According to PBEsol ΔSCF on r²SCAN+rVV10 geometries, a Cl atom (in ClF2; bonded to 2 F, and to O of the surface) of reacted ClF3 (split into ClF2 (on O) and F (on Ti)) on bare TiO₂ anatase (101) surface (coverage 0.86 per nm²) (remark: its lab check passed, but had no case like this; other products may be lower; less sure, as electrons probably drifted into a level that the hole pulls down) has a binding energy Eb of the chlorine 2p3/2 level with respect to the vacuum level of the surface without adsorbates (calibrated to one measured line) of 209.35 eV. At the r²SCAN ΔSCF on r²SCAN+rVV10 geometries level, a Cl atom (in Cl3Si; bonded to Si, and to Zn of the surface; Cl-Si 2.10 Å, Cl-surface Zn 2.56 Å) of the adsorbed product of the step Si2Cl6 → SiCl3* + SiCl3* (SiCl3 = trichlorosilyl) on clean wz-ZnO(101̄0) surface (coverage 0.75 per nm²) (remark: its lab check passed, but had no case like this; the product may have lower forms) shows a binding energy Eb of the chlorine 2p3/2 level with respect to the vacuum level of the surface without adsorbates (calibrated to one measured line) of 205.75 eV. At the PBEsol ΔSCF on r²SCAN+rVV10 geometries level, a Cl atom (bonded to W) of intact adsorbed WCl5 on bare (010) surface of NiSi (space group Pnma, b < a and b < c) (coverage 0.89 per nm²) (remark: its lab check passed, but had no case like this; the thin slab distorts; the surface is metastable, as it has a lower form; at best metastable, as a reacted form is lower; a charge-transfer final state, so the main line may lie higher) shows a Cl 2p3/2 BE (vs. EF, one-point calibration to experiment) of 197.85 eV. At the r²SCAN ΔSCF on r²SCAN+rVV10 geometries level, a surface Cl atom (bonded to Ga of the adsorbate; 0.7 Å below the adsorbate-free surface's top heavy atom) beside reacted GaMe3 (split into C2H6ClGa (with Cl from the slab, on Cl) and CH3 (on Ge)) on Si0.5Ge0.5(100)-(2×1), with one Cl on each dimer atom (coverage 0.82 per nm²) (remark: its lab check passed, but had no case like this; one random arrangement of the alloy; other products may be lower) shows a binding energy Eb of the chlorine 2p3/2 level with respect to the vacuum level of the surface without adsorbates (calibrated to one measured line) of 203.81 eV.